With GGA-PBE, we obtain for substitutional lead on the titanium site (Pb_Ti) in STi in No. 187 (1 in 18) a density of states within about 0.4 eV of the Fermi level of 0.442 states/eV per atom. With r²SCAN, we obtain for substitutional tin on the aluminum site (Sn_Al) in D019 Al3Y (1 in 18) a density of states within about 0.4 eV of the Fermi level of 0.273 states/eV per atom. With rSCAN, we obtain for substitutional phosphorus on the germanium site (P_Ge) (site 2 of 3) in C3Ge3Si5Sn in No. 8 (16.7% P) a density of states within about 0.4 eV of the Fermi level of 0.147 states/eV per atom. With r²SCAN, we obtain for AgSe2Sn in No. 166 a density of states within about 0.4 eV of the Fermi level of 0.246 states/eV per atom.